First-principles data

With r²SCAN+rVV10, we obtain for an N atom (in C6H23HfN6Ti; bonded to 2 H and Hf; accepting an H bond from N) of the adsorbed product of the step Hf-N-H* + Ti(NMe2)4 → Hf-N-Ti(NMe2)3* + HNMe2 (earlier: HfCl4 binds at N-H and loses Cl as HCl, then NH3 replaces the grafted group's Cl with NH2, releasing HCl (three times)) on (0001) surface of β-Si3N4 with NH2 and NH coverages of 6.0 and 6.0 nm⁻² (coverage 0.67 per nm²) (remark: the product may have lower forms) a length of the shortest nitrogen–hydrogen bond of 1.01 Å, a distance from N to its farthest bonded H neighbor of 1.02 Å, a bond distance R(N–Hf) of 2.17 Å, an accepted H-bond length (H···acceptor, N donor) of 1.87 Å and a height above the topmost non-hydrogen atom of the adsorbate-free surface of 1.9 Å.